Calculated properties

Ge replacing Zn, plus added H, near the interface of an amorphous HfO2 layer on amorphous InGaZn4O7 (at a depth of 1.7 Å in amorphous InGaZn4O7 from interface 1) was studied in HISS (remark: one site in one model; shallow levels aren't counted), where its charge state stable throughout the band gap of amorphous InGaZn4O7 equals 3 e.